Simulation summary

r2SCAN+rVV10 predicts that AuCl₅ (space group Cmcm, #63) has an electrons per atom (filled shells, Au 5d) of 9.0, a band centre from the valence band top (filled shells, Au 5d) of -4.19 eV, an electrons per atom (filled shells, Cl 3p) of 5.2 and a band centre from the valence band top (filled shells, Cl 3p) of -2.47 eV.